{"formula": "Pd1 Se2 Zr6", "case": "(10-10) slab, ~13 Å thick, indexed on the ordered crystal's axes", "xc": "MS-B86bl", "E_vac − EF [eV]": 3.44}
{"formula": "Ni2 P1 Si1 Y1", "sg": "I4mm", "xc": "vdW-DF-cx", "ΔHf [eV per atom]": -1.03}
{"formula": "Si4GeSn3", "sg": "Amm2", "case": "neutral Si vacancy (site 1 of 3), 32-atom cell, from the pure elements", "xc": "mBEEF", "remark": "doubtful: it includes the strain energy of another functional's geometry", "E_form [eV]": 1.74}
{"formula": "Au3 Bi1 In1 Sb1(010)", "sg": "P2₁/m", "case": "8.2 Å slab", "xc": "r²SCAN", "DOS within ~0.2 eV of EF [states/eV per atom]": 0.314}
{"formula": "Ca1 Rh1 Sb2(100)", "sg": "P4/nmm", "case": "4.3 Å slab", "xc": "PBEsol", "E_vac − EF [eV]": 4.33}
{"formula": "C1 Mo1 Ti1", "sg": "I4₁md", "xc": "PBEsol", "volume per atom [Å3/atom]": 12.6}
{"formula": "Ni3 O7 Zn1", "sg": "R-3", "xc": "HSE06", "unit cell dimension a [angstrom]": 7.331, "unit-cell edge length c [angstrom]": 14.31}
{"formula": "Mo1 Rh5 Ru1 Ta1", "sg": "Amm2", "xc": "r²SCAN", "ΔHf [eV per atom]": -0.41}
{"formula": "ordered In₀.₅Ga₀.₅P(110)", "sg": "Pmc2₁", "case": "10.3 Å slab", "xc": "BLYP+D3(BJ)", "calculated Eg^dir [eV]": 1.400, "experiment": "bulk In0.5Ga0.5P (alloy, F-43m): band gap = 1.9 eV (298 K, direct, random alloy (disordered Ga/In))"}
{"formula": "Ba5 Ga1 Mg4(110)", "sg": "P4/mmm", "case": "8.8 Å slab", "xc": "SG4", "DOS within ~0.2 eV of EF [states/eV per atom]": 1.124}
{"formula": "Cu1 Ga2 La1 Zn1(100)", "sg": "I-4m2", "case": "4.3 Å slab", "xc": "r²SCAN", "E_vac − EF [eV]": 3.94}
{"formula": "Pt7 Sb2 Sn1", "sg": "I4/mmm", "xc": "PBEsol", "volume per atom [Å3/atom]": 17.9}
{"formula": "HfSn2SiO8", "sg": "I-4m2", "case": "Ga substituting for Si, 1 in 4", "xc": "RS-DDH", "calculated widest band gap in the vicinity of the Fermi level [eV]": 3.703, "calculated E_gap (HOMO-LUMO) [eV]": 0.836, "net μ_spin per cell [μB]": 1, "maximum local spin moment [μB]": 0.204}
{"formula": "Sn3 Yb5", "sg": "I4/mcm", "case": "neutral Sn vacancy (10-fold site), supercell of 32 atoms, under tin-rich conditions", "xc": "HSE06", "remark": "doubtful: it includes the strain energy of another functional's geometry", "E_form [eV]": 2.27}
{"formula": "Ba1 Ge2 Ni1 Zn1", "sg": "F222", "xc": "r²SCAN", "volume per atom [Å3/atom]": 20.5}
{"formula": "Ni1 Si1 Ta1", "sg": "R-3m", "xc": "PBEsol", "elastic tensor component C33 [GPa]": 301.1, "elastic tensor component C44 [GPa]": 56.46, "Hill-averaged Poisson ratio": 0.344, "isotropic aggregate VP [km/s]": 5.246, "polycrystalline shear wave velocity [km/s]": 2.555, "Debye temperature (elastic) [K]": 347.6}